Q: What does r2SCAN+rVV10 give for the reaction B-N + NH3 → B-NH2 + H-N of one molecule with one B-N bond in a-SiBCN (8 at.% H, Si₂₈B₂₄N₅₄C₈H₁₀ supercell) (at one 1.48 Å bond picked for a low transition state, with the attacked B bonded to 2 N and 1 C, and the leaving N to 2 B and 1 Si at angles of 102° and 112° to the bond, in the product) (remark: the glass is a bond-switching model; other bonds change too; the molecule falls apart with next to no barrier)?
A: The B–N distance (attacked atom to leaving atom) is 2.80 angstrom, the internuclear distance r between the attacked boron and the nitrogen of the attacking molecule is 1.42 angstrom, the r(N_mol···H_transferred) is 2.28 angstrom and the distance between the leaving N and the transferred H is 1.03 angstrom.

Q: What does r2SCAN+rVV10 give for the reaction B-N + NH3 → B-NH2 + H-N of one molecule with one B-N bond in amorphous BN with sp² bonding (in the pre-reactive complex formed at one typical 1.47 Å bond, where the B to be attacked has 3 N neighbours in the host and the leaving N binds 3 B at 110° and 122° to that bond) (remark: the glass is a bond-switching model; other bonds change too)?
A: The B–N distance (attacked atom to leaving atom) is 1.48 angstrom, the internuclear distance r between the attacked boron and the nitrogen of the attacking molecule is 3.52 angstrom, the r(N_mol···H_transferred) is 1.03 angstrom and the distance between the leaving N and the transferred H is 3.97 angstrom.